{"formula": "amorphous Ga-Zn-O with Ga:Zn = 2:1", "case": "O atom (neighbours Ga at 1.87 Å (which has 4 O), Ga at 1.89 Å (4 O), Ga at 1.92 Å (3 O); 3.18 Å from the defect) at an O vacancy holding one H (charge 0; as H on metal; the missing O was bonded to 2 Ga and 1 Zn; nearest metals Ga at 1.8 Å, Ga at 2.0 Å, Zn at 2.4 Å, Ga at 3.6 Å and Ga at 3.6 Å)", "xc": "LAK on r²SCAN geometries", "remark": "not checked against measurements; a learned potential made the glass; it may ionize in a larger cell; this form is never the stable one in HSE06", "A_iso(¹⁷O) [MHz]": -94.0, "smallest-magnitude ¹⁷O A-tensor principal component [MHz]": -86.0, "¹⁷O HFC tensor principal value of intermediate magnitude [MHz]": -87.0, "principal ¹⁷O hyperfine coupling constant of largest magnitude [MHz]": -108}
{"formula": "non-crystalline InGaZnO4 formed by cooling at 270 kelvin per picosecond", "case": "O atom (neighbours In at 2.06 Å (which has 4 O), In at 2.09 Å (6 O), Zn at 2.14 Å (5 O); 3.47 Å from the defect) at an O vacancy with one H 3.0 Å away (charge 0; as H on metal; the missing O was bonded to 1 In, 1 Ga and 1 Zn; the metals nearest to the vacant site are Zn at 1.7 Å, In at 2.1 Å, Ga at 2.5 Å, Zn at 3.2 Å and Zn at 3.5 Å)", "xc": "HSE06 on r²SCAN geometries", "remark": "not checked against measurements; a learned potential made the glass; this form is never the stable one in HSE06", "A_iso(¹⁷O) [MHz]": -66.0, "smallest-magnitude ¹⁷O A-tensor principal component [MHz]": -43.0, "¹⁷O HFC tensor principal value of intermediate magnitude [MHz]": -44.0, "principal ¹⁷O hyperfine coupling constant of largest magnitude [MHz]": -112}